HSE06 gives intermetallic Nb$_{2}$Ir$_{2}$GaBi in I$\bar{4}$2d (keeping the Nb$_{2}$Co$_{2}$GaBi lattice) an elastic tensor component C$_{33}$ of 455.4 GPa, an elastic tensor component C$_{44}$ of 102.5 GPa, a Poisson's ratio (Voigt–Reuss–Hill average) of 0.375, a longitudinal sound speed in the polycrystalline material of 5.778 km s⁻¹, a polycrystalline shear wave velocity of 2.586 km s⁻¹ and a θ$_{D}$ from elastic constants of 340.2 K.
r²SCAN gives BeCu$_{2}$HfTe$_{4}$ (beryllium copper hafnium telluride) in I$\bar{4}$ a volumetric mass density of 6.332 g/cm³, a mean nearest-neighbor separation of 2.537 Å, a cell parameter a of 5.982 Å, a unit cell dimension c of 12.09 Å and a mean bond length between the Hf site and its 4 nearest neighbours of 2.740 Å.